Simulation summary

ωB97M-V//r2SCAN+rVV10 run on clean GaN(112̄0) surface, neutral B atom on Ga's site, 1.14 nm² cell (remark: r2SCAN+rVV10 missed its lab check) finished: E_seg from atomic layer 5 to the outermost atomic layer (negative if favourable) = -2.19 eV, ΔE(5→2) for segregation between atomic layers (negative if favourable) = -0.37 eV, ΔE_seg from the 5th to the 3rd atomic layer (negative favours segregation) = 0.01 eV, E_seg(5→4) (negative = favourable) = -0.09 eV